PBE+D3 gives Sn5SiC6 (#157) a hole effective mass (harmonic mean over directions) of 0.361 m_0.
rev-vdW-DF2 gives a sheet of Ge2SSe (Pmc21) (2 layers) a hole effective mass (harmonic mean over directions) of 0.422 m_0.